Compound; Symmetry; Theory; Result
Er3B5O12; Pmna; r2SCAN shifted to the HSE06 gap; "n(0) 1.79; high-frequency relative permittivity 3.22; refractive index n (λ = 589 nm) 1.81; long-wavelength refractive-index anisotropy 0.036; double refraction for 589 nm light 0.037; Abbe value 80"
Ti6C2O3N; C2/m; r2SCAN; bulk modulus 243 GPa
Pm2ScRhO6; P21/c; r2SCAN; energy offset between the first and second valence bands 0.00 eV
NiP2O7; C2; r2SCAN+U; average volume per atom 11.7 A^3/atom
CsAgMnBr4; P21/m; r2SCAN+U+rVV10; computed minimum vertical gap between the valence and conduction bands 3.09 eV
Hf5Co2Bi2; Cmce; r2SCAN; average volume per atom 21.2 A^3/atom
Cu5Au2Zn5; C2/m; r2SCAN; "ħω_p 7.97 eV; root mean square (RMS) electron velocity on the Fermi surface 11.2 ×10⁵ m/s; electrical resistivity times electron MFP 8.97 ×10⁻¹⁶ Ω m²; minimum plasma frequency 7.67 eV; Drude plasma energy (maximum over directions) 8.16 eV; product of bulk resistivity and mean free path (ρ0λ) along the optimal axis 8.48 ×10⁻¹⁶ Ω m²"
YZrRuIr; P4mm; r2SCAN; average volume per atom 18.7 A^3/atom